{"formula": "thallium tungsten bromide Tl2WBr6", "sg": "Fm-3m", "case": "ε_biax = -2% in the (111) plane", "xc": "PET-OMat-S (machine-learned potential)", "volume [Å³ per atom]": 32.3}
{"formula": "B2Al2NP3", "sg": "P3m1", "xc": "MS-B86bl", "computed band gap [eV]": 0.00}